With DFT (r2SCAN), we obtain for Ba$_{5}$Y$_{8}$Zn$_{4}$O$_{21}$ (I4/m, no. 87) an average volume per atom of 14.2 Å³/atom.
With r2SCAN+rVV10, we obtain for K$_{3}$Nb$_{2}$Se$_{11}$ (P2$_{1}$/c, no. 14) an average volume per atom of 28.2 Å³/atom.